{"formula": "Zr₄Zn₃Al", "sg": "P4/mmm", "xc": "SevenNet-l3i5 (machine-learned potential)", "heat of formation [eV atom⁻¹]": -0.3}